Simulation summary

- hexagonal GeO2, substitutional F on the O site complexed with an O vacancy (FO–VO), charge 0, spin 1/2, about C1 symmetry, nucleus: O with 2 Ge at 1.73 to 1.79 Å, 1.79 Å from the atom with the most spin: PBEsol on HSE06 geometries (remark: this charge is never the stable one) ¹⁷O isotropic hyperfine coupling constant -59.4 MHz, uniaxial hyperfine constant b of the oxygen-17 nucleus (A∥ = a + 2b) -8.70 MHz, e²qQ/h for ¹⁷O -7.49 MHz, spin density integrated over the atom's Voronoi cell 0.059 electrons
- HfZrO4 (space group Pc, no. 7), substitutional Al on the Zr site complexed with substitutional W on the Hf site (AlZr–WHf), polar orthorhombic phase, Hf and Zr in alternate (001) planes, charge -3, spin 1, about C1 symmetry, nucleus: O with 1 Hf at 2.10 Å, 1 W at 2.11 Å and 2 Zr at 2.14 to 2.20 Å, 2.11 Å from the atom with the most spin: DFT-HSE06 ¹⁷O isotropic hyperfine coupling constant 0.52 MHz, uniaxial hyperfine constant b of the oxygen-17 nucleus (A∥ = a + 2b) 2.74 MHz, e²qQ/h for ¹⁷O -1.48 MHz, η 0.83, spin density integrated over the atom's Voronoi cell 0.061 electrons, integrated p spin density inside the atomic PAW sphere 0.014 electrons
- ferroelectric orthorhombic HfO2, substitutional N on the O site complexed with an interstitial H atom (N_O–H_i), charge -1, spin 1/2, on the O site with 3 Hf at a mean 2.10 Å, about C1 symmetry, nucleus: O with 1 H at 2.00 Å and 4 Hf at 2.12 to 2.24 Å, 2.21 Å from the atom with the most spin: r2SCAN on HSE06 geometries (remark: this charge is never the stable one; the electron may be partly the host's own; in a test radical the isotropic part was over 25% off the all-electron value) ¹⁷O isotropic hyperfine coupling constant -17.1 MHz, uniaxial hyperfine constant b of the oxygen-17 nucleus (A∥ = a + 2b) -5.80 MHz
- baddeleyite (ZrO2), substitutional F on the O site complexed with substitutional F on the O site (FO–FO), charge +1, spin 1/2, on the O site with 3 Zr at a mean 2.09 Å and the O site with 3 Zr at a mean 2.09 Å, about C1 symmetry, nucleus: O with 4 Zr at 2.13 to 2.30 Å, 2.13 Å from the atom with the most spin: DFT-HSE06 ¹⁷O isotropic hyperfine coupling constant 0.92 MHz, uniaxial hyperfine constant b of the oxygen-17 nucleus (A∥ = a + 2b) -7.38 MHz, e²qQ/h for ¹⁷O 0.55 MHz, η 0.63, spin density integrated over the atom's Voronoi cell 0.079 electrons, integrated p spin density inside the atomic PAW sphere 0.019 electrons
- bixbyite In2O3 (space group Ia-3, no. 206), substitutional Mg on the In site complexed with substitutional N on the O site (MgIn–NO), charge +1, spin 1/2, on the In site with 6 O at a mean 2.19 Å, about C1 symmetry, nucleus: O with 1 N at 1.37 Å and 1 Mg at 2.12 Å, 1.37 Å from the atom with the most spin: r2SCAN on HSE06 geometries (remark: in a test radical the isotropic part was over 25% off the all-electron value) ¹⁷O isotropic hyperfine coupling constant -39.6 MHz, uniaxial hyperfine constant b of the oxygen-17 nucleus (A∥ = a + 2b) -40.9 MHz
- beta-Ga2O3 (space group C2/m, no. 12), substitutional Ca on the Ga site complexed with substitutional N on the O site (CaGa–NO), charge +3, spin 1/2, on the O site with 3 Ga at a mean 1.91 Å and the Ga site with 6 O at a mean 2.00 Å, about C1 symmetry, nucleus: O with 1 N at 1.36 Å and 2 Ga at 2.02 to 2.15 Å, 1.36 Å from the atom with the most spin: DFT-HSE06 ¹⁷O isotropic hyperfine coupling constant -16.8 MHz, uniaxial hyperfine constant b of the oxygen-17 nucleus (A∥ = a + 2b) -23.1 MHz, spin density integrated over the atom's Voronoi cell 0.121 electrons, s-orbital spin population in the atom's PAW sphere 0.002 electrons, integrated p spin density inside the atomic PAW sphere 0.089 electrons
- α-Al2O3, substitutional Mg on the Al site complexed with an interstitial Cu atom (Mg_Al–Cu_i), charge +1, spin 1/2, about C1 symmetry, nucleus: O with 4 Al at 1.93 to 2.07 Å and 1 Cu at 1.95 Å, 1.95 Å from the atom with the most spin: r2SCAN on HSE06 geometries (remark: in a test radical the isotropic part was over 25% off the all-electron value) ¹⁷O isotropic hyperfine coupling constant -37.5 MHz, uniaxial hyperfine constant b of the oxygen-17 nucleus (A∥ = a + 2b) -17.0 MHz
- rutile SnO2, substitutional F on the O site complexed with substitutional Ga on the Sn site (FO–GaSn), charge +1, spin 1/2, about Cs symmetry, nucleus: O with 1 Ga at 1.97 Å and 2 Sn at 2.09 to 2.10 Å, 2.77 Å from the atom with the most spin, mean of 2 alike: DD-PBE0 on HSE06 geometries ¹⁷O isotropic hyperfine coupling constant -4.11 MHz, uniaxial hyperfine constant b of the oxygen-17 nucleus (A∥ = a + 2b) -5.48 MHz, e²qQ/h for ¹⁷O 6.57 MHz, spin density integrated over the atom's Voronoi cell 0.029 electrons
- hafnon (HfSiO4), substitutional B on the Si site complexed with substitutional B on the Si site (BSi–BSi), charge -1, spin 1/2, about C1 symmetry, nucleus: O with 1 B at 1.44 Å and 2 Hf at 2.13 to 2.21 Å, 2.48 Å from the atom with the most spin: r2SCAN on HSE06 geometries (remark: this charge is never the stable one; in a test radical the isotropic part was over 25% off the all-electron value) ¹⁷O isotropic hyperfine coupling constant -8.57 MHz, uniaxial hyperfine constant b of the oxygen-17 nucleus (A∥ = a + 2b) -13.2 MHz
- C-type Y2O3, substitutional N on the O site complexed with an Y vacancy (NO–VY), charge -3, spin 1/2, on the Y site with 6 O at a mean 2.28 Å, about C1 symmetry, nucleus: O with 3 Y at 2.13 to 2.23 Å, 3.25 Å from the atom with the most spin: r2SCAN on HSE06 geometries (remark: in a test radical the isotropic part was over 25% off the all-electron value) ¹⁷O isotropic hyperfine coupling constant -3.72 MHz, uniaxial hyperfine constant b of the oxygen-17 nucleus (A∥ = a + 2b) -2.50 MHz
- MgO (space group Fm-3m), vanadium (V, which isn't a vacancy) on Mg's site, charge +2, spin 1/2, about D4h symmetry, nucleus: O with 6 Mg at 2.06 to 2.12 Å, 4.68 Å from the atom with the most spin, mean of 8 alike: PBEsol on HSE06 geometries ¹⁷O isotropic hyperfine coupling constant -0.38 MHz, uniaxial hyperfine constant b of the oxygen-17 nucleus (A∥ = a + 2b) -0.22 MHz, e²qQ/h for ¹⁷O -0.18 MHz, spin density integrated over the atom's Voronoi cell 0.001 electrons
- alpha-quartz SiO2, substitutional B on the Si site complexed with an interstitial Na atom (B_Si–Na_i), charge -1, spin 1/2, about C1 symmetry, nucleus: O with 2 Si at 1.62 to 1.63 Å, 3.26 Å from the atom with the most spin: DFT-HSE06 (remark: this charge is never the stable one) ¹⁷O isotropic hyperfine coupling constant -19.8 MHz, uniaxial hyperfine constant b of the oxygen-17 nucleus (A∥ = a + 2b) -2.69 MHz, e²qQ/h for ¹⁷O -5.60 MHz, η 0.19, spin density integrated over the atom's Voronoi cell 0.037 electrons, s-orbital spin population in the atom's PAW sphere 0.002 electrons